Calculated properties

- K2PdSe2 (space group Immm): GW (G0W0 from PBE) calculated smallest valence-to-conduction band gap at the same k-point 2.556 eV